Computed values

r2SCAN+rVV10 run on α-quartz SiO₂(10-10) with 7.6 vicinal silanols per nm², etch step (*O)3Si(OH) + HF(g) + H2O(g) → (*O)3SiF + H2O(g) + H2O(g) (HF replacing OH, with H2O as the proton's relay), 1.31 nm² cell finished: length of the newly formed Si–F bond in the product = 1.58 angstrom
LAK on r2SCAN geometries run on amorphous In-Ga oxide (In:Ga = 1:5), O atom (bonded to 2 In and 2 Ga at 1.90 to 2.32 Å), defect-free, quenched sample 4 (remark: such values missed their lab check; a learned potential made the glass) finished: oxygen-17 quadrupolar coupling C_Q = 2.15 MHz
optB88-vdW on rev-vdW-DF2 geometries run on clean β-Ga₂O₃(010), ordered monolayer of the carboxylic acid C11H5F17O2 (R-COOH → RCOO* + H*, R = 1H,1H,2H,2H-perfluorodecyl, H* on a surface anion), 1.46 molecules per nm², 1 per cell (remark: not checked against measurements; the uncoated surface has a lower, rebuilt form) finished: energy of reaction per attached molecule starting from the unfunctionalised substrate and the gas (negative if downhill) = -4.42 eV
r2SCAN+rVV10 run on La-doped polar orthorhombic HfO₂ (Pca2₁) with La on 6.25% of cation sites and charge-compensating vacancies on 1.56% of O sites, (111) film at -2% biaxial strain, one quasi-random Hf30La2O63 cell, uniform polarization reversal with oxygen crossing the cation planes, through Pbcm finished: V/N_cation at the transition state = 32.57 Å^3, calculated bandgap (at the transition state) = 3.86 eV
PBEsol on HSE06 geometries run on β-silicon nitride, iridium interstitial (Irᵢ), charge 0, spin 1/2, about C1 symmetry, nucleus: Si with 4 N at 1.72 to 1.74 Å, 3.54 Å from the atom with the most spin (remark: the isotropic part lacks core polarization) finished: ²⁹Si isotropic hyperfine coupling constant = 0.97 MHz, ²⁹Si dipolar hyperfine coupling T (A∥ = a_iso + 2T) = -1.26 MHz
HSE06 ΔSCF on r2SCAN+rVV10 geometries run on bare Cu2O(111), C atom (bonded to 3 H and C) of intact adsorbed EtOH, coverage 0.81 per nm² (remark: not checked against measurements; another termination may be more stable; the surface is metastable, as it has a lower form; includes a rearrangement of the slab) finished: C 1s XPS binding-energy shift relative to C bonded to 3 H and C in ethanol vapor = -0.32 eV
DLPNO-CCSD(T)/CBS//B3LYP-D4 plus ωB97M-V/SMD solvation run on solution-phase reaction Si(OH)₂(NH₂)(OSiH₃) + H₂O₂ → Si(OH)₂(NH₂)(OOH) + SiH₃(OH) (solvent: water), undissociated molecules at 1 mol/L in pure water, no explicit solvent (remark: checked against only a few measurements) finished: ΔG at 25 °C = 27.1 kJ/mol
LAK ΔSCF on r2SCAN geometries run on orthorhombic Hf0.5Zr0.5O2 between W(001) electrodes, O atom (bonded to 2 Hf at 2.09 to 2.10 Å and 2 Zr at 2.16 to 2.49 Å; 2.4 Å from the defect's centre; 3.5 Å into the orthorhombic Hf0.5Zr0.5O2 from the electrode's outer plane that the polarization points towards) at an O vacancy (4.1 Å into the orthorhombic Hf0.5Zr0.5O2 from the electrode's outer plane that the polarization points towards) in a stack (remark: atoms' shifts narrowly missed their lab check; one small model of the interface; the oxide's binding energies are probably too high) finished: Fermi-level-referenced O 1s binding energy (calibrated with one measured line) = 531.25 eV
r2SCAN-D4/SMD//B3LYP-D4 run on H₂O₂-induced oxidation in water of the In–Sb linkage in an In(OH)₂(H₂O)–SbH₂ cluster representing InSb, 3 further explicit waters, etchant at 1 mol/L, multistep oxidation (remark: this method missed its lab check; includes the metal's uptake of water; the metal may hold too few waters) finished: G(TS2) − G(separated reactants) at 25 °C (TS2: Sb–O formation, In–Sb and O–O cleavage, H transfer) = 37.6 kJ/mol
r2SCAN with half a core hole run on amorphous mixed oxide of indium, gallium and zinc in the atomic proportions 10:1:1, O atom (neighbours In at 2.11 Å (which has 5 O), In at 2.18 Å (5 O), In at 2.19 Å (5 O), In at 2.25 Å (6 O)), defect-free, quenched sample 7, 1 eV broadening, energy scale calibrated to ZnO's measured peak (remark: such values missed their lab check; a learned potential made the glass) finished: X-ray absorption onset E_onset at the O K edge (0.25 Mb criterion) = 531.22 eV, O K-edge XAS intensity-weighted average energy (IWAE, 528–548 eV) = 538.67 eV, E_peak (O K-edge XAS, peak 1 of 2) = 533.1 eV, O K-edge photoabsorption peak location (no. 2 of 2) = 539.7 eV
r2SCAN+rVV10//rev-vdW-DF2 run on the reaction Rh(CH2CHCH2)* + H* → Rh* + CH3CHCH2* on Rh(100) (remark: the same calculation in rev-vdW-DF2 missed its lab check; the saddle is only one stage's, and another may be higher; DFT didn't follow the whole path) finished: activation energy relative to the separately adsorbed reactants = 0.77 eV
harmonic transition-state theory on RPBE//rev-vdW-DF2 run on H₂O₂* → OOH* + H* on Mo(110) precovered with 8.9 Cl/nm², 1.12 nm² cell (remark: an adsorbed state may be short-lived; only a state on top of the layer, and a chemisorbed one may have been missed; only an estimate, as no saddle converged; may be too fast, as any rise to the separated fragments isn't counted; a reactant or product has no intact minimum; the reactant is unbound in this method, so this means little) finished: log10(kf/s⁻¹) at 200 °C = -4.3, log10(kf/s⁻¹) at 300 °C = -1.6, log10(kf/s⁻¹) at 400 °C = 0.3
r²SCAN run on trinickel silicide (No. 221), manganese diffusion via vacancies, on Ni's site, paired with a vacancy of Ni finished: QTAIM (Bader) net atomic charge of Mn at the saddle point = 0.65 e, Mn magnetic moment at the saddle point = 3.31 Bohr magnetons, relaxation volume at the saddle point = 2.6 Å^3, nearest manganese-nickel distance at the transition state = 2.42 angstrom, nearest manganese-silicon distance at the transition state = 2.51 angstrom
r2SCAN on HSE06 geometries run on rutile SnO2 (P42/mnm), Bi on Sn's site, charge 0, spin 1/2, about D2h symmetry, nucleus: Bi with 6 O at 2.16 to 2.18 Å, part of the defect and with the most spin (remark: the isotropic part lacks core polarization) finished: isotropic ²⁰⁹Bi hyperfine coupling a = 28375 MHz, b for ²⁰⁹Bi (A∥ = a + 2b) = -5.61 MHz
RPBE + harmonic transition-state theory on rescaled rev-vdW-DF2 geometries and vibrations run on outward N diffusion step at the RuAl(110) surface terminated by Al and Ru, the most weakly bound atom of an adsorbed layer of 5.3 N atoms/nm² (4 per cell), with the others left on the surface, from its most stable site up to 2.15 Å deep to that on the surface (remark: not checked against measurements) finished: log10 k (k in s⁻¹) at 200 °C = 10.1, log10 k (k in s⁻¹) at 300 °C = 10.6, log10 k (k in s⁻¹) at 400 °C = 10.9
TASK run on Si dangling bond (backed by three C) with added S near the interface of nitrided SiO2 on the polar faces of 4H-SiC, 0.7 Å into the 4H-SiC from interface 1, the Si face, (0001), of 4H-SiC against nitrided SiO2 (remark: one site in one model; shallow levels aren't counted; a lower structure may be missing; its depth differs with its charge) finished: thermodynamically stable charge state with EF at the 4H-SiC valence band maximum = 0.00 e, q at EF = E_CBM (4H-SiC) = -1 e
PBEsol run on p(2×2) buckled-dimer reconstruction of clean Ge(100), band of the antisymmetric deformation of CH3 bonded to Si (mixed with the umbrella of CH3 bonded to N; 6 modes per cell) at the reacting site after the step SiMe3(NMe2) → SiMe3* + NMe2*, 1.3 nm² cell (remark: not checked against measurements; the product may have lower forms) finished: surface-normal component of the infrared intensity per cell = 2.4 km/mol
rev-vdW-DF2//r2SCAN+rVV10 run on amorphous Al2O3 with 7.2 F per nm², ligand transfer F* + B(CH3)3 → CH3* + BF(CH3)2, which hands CH3 to a top Al atom (originally bonded to 2 O and 2 F), 1.11 nm² cell (remark: r2SCAN+rVV10 missed its lab check on barriers; a more strongly bound state lies off this path; one patch of a glass that a learned potential made; the surface is metastable, as it has a lower form) finished: effective barrier including desorption, defined as the largest rise from any state to a later state = 0.63 eV
ωB97X-D3(BJ) run on the transition state of the gas-phase protolysis Sb(N(CH3)2)3 + N2H4 → Sb(N(CH3)2)2(NH2NH) + HN(CH3)2, singlet path finished: length of the breaking Sb–N bond = 2.18 angstrom, Mayer bond order of the breaking Sb–N bond = 0.64, length of the breaking H–N bond = 1.39 angstrom, Mayer bond order of the breaking H–N bond = 0.41, incipient Sb–N bond distance = 2.45 angstrom, Mayer bond order of the developing antimony–nitrogen bond = 0.43
harmonic transition-state theory on optB88-vdW//rev-vdW-DF2 run on OCCH₂CC(O)O* → CCH₂CC(O)O* + O* on Ir(100) (remark: the same calculation in rev-vdW-DF2 missed its lab check on barriers) finished: log10(kf/s⁻¹) at 200 °C = 1.3, log10(kf/s⁻¹) at 300 °C = 3.1, log10(kf/s⁻¹) at 400 °C = 4.5, log10 of the reverse rate coefficient in s⁻¹ per surface site at 300 °C, for unit coverages of the reacting species = 3.3
rev-vdW-DF2 run on clean (100) facet of ZrN, ordered monolayer of the amine C8H19N (R-NH2 → RNH2*, R = octyl), 3.82 molecules per nm², 2 per cell (remark: this kind of calculation missed its lab check; such changes were mostly too negative; its size may be too small, as electrons can leak through the layer) finished: ΔΦ = -1.14 eV
LAK on r2SCAN geometries run on amorphous Ga-Zn oxide (Ga:Zn = 1:5), O atom (bonded to 1 Ga and 3 Zn at 1.87 to 2.15 Å), defect-free, quenched sample 6 (remark: such values missed their lab check; a learned potential made the glass) finished: oxygen-17 quadrupolar coupling C_Q = 1.74 MHz
optB88-vdW//rev-vdW-DF2 run on reaction AlH(N(CH3)2)* → Al(N(CH3)2)* + H* on Al/Cu-terminated θ-CuAl2(101) (remark: the same calculation in rev-vdW-DF2 missed its lab check) finished: energy barrier for the surface reaction from the adsorbed initial state = 0.75 eV
r²SCAN run on amorphous gallium-zinc oxide (1:1 Ga:Zn), O atom (bonded to 2 Ga and 1 Zn; 3.49 Å from the defect) at interstitial H (charge -1; as H on metal; nearest metals Zn at 1.6 Å, Zn at 1.7 Å, Ga at 2.8 Å, Ga at 3.3 Å and Zn at 3.4 Å) (remark: not checked against measurements; a learned potential made the glass; usually not the lowest form at this charge; includes a lasting rearrangement of the glass; without the cell's charged background, about 0.2 eV higher per unit of positive charge; with the core hole its sign may differ) finished: initial-state ΔBE(O 1s) vs. the O mean in the defect-free film = -0.41 eV, initial-state chemical shift of the O 1s XPS binding energy from the same atom's defect-free value = -0.09 eV
PBEsol on rescaled r2SCAN geometries run on excess bromine atom in a-TiSi, in one cell, at the highest saddle of the easiest endless path, with nearby atoms Ti 2.40, Ti 2.42, Ti 2.47, Ti 2.68, Ti 3.00 Å away, without zero-point energy (remark: not checked against measurements; a site's energy may be too low, if the glass itself settled; a saddle's energy may be too low, if the glass itself settled; a most stable site has a host atom moved to another place, and a lower one may have been missed; for H in metallic glasses such barriers are mostly above the measured ones; a learned potential made the glass) finished: activation energy for diffusion Qd = 3.34 eV
RPBE//rev-vdW-DF2 run on NH₃ on Al/Co-terminated CoAl(110) with 3.3 preadsorbed I atoms/nm², 0.91 nm² cell (remark: the same calculation in rev-vdW-DF2 missed its lab check on clean surfaces) finished: adsorption energy (negative values indicate binding) = -0.54 eV, ΔΔE_ads vs. clean surface (positive = weaker binding) = -0.04 eV
binary-encounter-Bethe (BEB) theory on Hartree-Fock orbitals with an ωB97M-V threshold run on gaseous CuF(hfac), name: fluoro(hexafluoroacetylacetonato)copper (remark: not checked against measurements) finished: total ionization cross section at an incident electron energy of 12 eV = 0.145 Å², total ionization cross section at an incident electron energy of 15 eV = 0.488 Å², total ionization cross section at an incident electron energy of 20 eV = 1.94 Å², total ionization cross section at an incident electron energy of 30 eV = 6.75 Å², total ionization cross section at an incident electron energy of 50 eV = 12.9 Å², total ionization cross section at an incident electron energy of 70 eV = 15.8 Å²
optB86b-vdW on r2SCAN geometries run on titanium disilicide (No. 63), substitutional vanadium on the titanium site, rich limits set by the pure elements or spontaneous vacancies, ignoring other compounds (remark: not checked against measurements) finished: dissolution energy of V from bulk V (Ti-rich) = 0.94 eV, dissolution energy of V from bulk V (Si-rich) = -0.76 eV
PBEsol on r2SCAN geometries run on rhenium (No. 194), Pt replacing Re at the I2 fault, (0001) plane, (remark: not checked against measurements) finished: E_seg at the site nearest the fault plane, negative for binding = 0.282 eV, ΔE_seg (most favorable site near the fault, negative = segregation favored) = 0.014 eV
r²SCAN run on cadmium telluride (No. 216), in compression along [111], other stresses relaxed finished: elastic strain energy per atom under a compressive strain of 0.8% = 0.4 meV per atom, elastic strain energy per atom under a compressive strain of 2% = 2.3 meV per atom, elastic strain energy per atom under a compressive strain of 4% = 9.0 meV per atom, elastic strain energy per atom under a compressive strain of 6% = 20.1 meV per atom, elastic strain energy per atom under a compressive strain of 8% = 35.4 meV per atom, elastic strain energy per atom under a compressive strain of 10% = 54.9 meV per atom
HSE06 run on ordered Hf₀.₅Zr₀.₅O₂ (No. 7), defect pair of substitutional lanthanum on the zirconium site and substitutional nitrogen on the oxygen site (La(Zr)–N(O)), an ordered alloy, in its lowest form at each charge (remark: the supercell may bias an open shell's anisotropy; its two charges lie on unlike sites or axes; not checked against measurements) finished: defect level E(+2/+1) − Ev, hydrostatic strain with ΔV/V₀ = +1.5% = 1.856 eV, Fermi level above EV at which the stable charge state changes between +2 and +1, with -2% biaxial strain in the (001) plane = 1.633 eV, Fermi level above EV at which the stable charge state changes between +2 and +1, with +2% biaxial strain in the (001) plane = 1.995 eV, Fermi level above EV at which the stable charge state changes between +2 and +1, at +1% strain under uniaxial stress along [100] = 1.796 eV
r2SCAN+rVV10 run on diamond(111), with one H on each top C atom, after replacing 1.1 H per nm² by Cl, 0.88 nm² cell (remark: this method missed its lab check on level shifts) finished: HOMO level of the slab's upper half relative to vacuum = -4.27 eV, local LUMO energy in the slab's upper half (vacuum level as zero) = -0.82 eV